Computed values

Calculations on the reaction [C2H3O2]* + Zr(NMe2)4 → NMe2* + [C2H3O2]Zr(NMe2)3 (Zr(NMe2)4 = tetrakis(dimethylamido)zirconium) at a full inhibitor layer of acetic acid (bound by AcOH + OH* → C2H3O2* + H2O; 3.4 per nm²) on OH-terminated amorphous SiO₂ (4.1 OH nm⁻²) (A = 1.45 nm², P = 10 Pa) with transition-state theory on ωB97M-V//r2SCAN+rVV10 (remark: not checked against measurements; from a constrained structure, not a true saddle; one patch of a glass that a learned potential made; the slab has a lower form; with estimated vibrations) yield an Arrhenius activation energy of the surface reaction starting from the adsorbed state at 250 °C of 0.17 eV, a log10(k/s⁻¹) from the adsorbed state at 250 °C of 11.4, a log kb (base 10, backward reaction, s⁻¹) at 250 °C of 6.0 and a log10 of the reactive sticking probability at 250 °C of -0.6.